PBEsol predicts that NaKMnF4 (I4mm, tetragonal) has a largest spin moment on one atom of 4.438 μB.
PBE gives Pb2MnHgO4 (P4/mmm, tetragonal) (at 7.5 gigapascals) a largest spin moment on one atom of 2.509 μB.
r2SCAN predicts that CaAlMn2Bi4 (Pmm2, orthorhombic) has a largest spin moment on one atom of 3.969 μB.
r2SCAN predicts that ThCo2Ge2 (P4/nmm) (spins alternating (110) planes) (remark: doubtful) has a largest spin moment on one atom of 0.853 μB.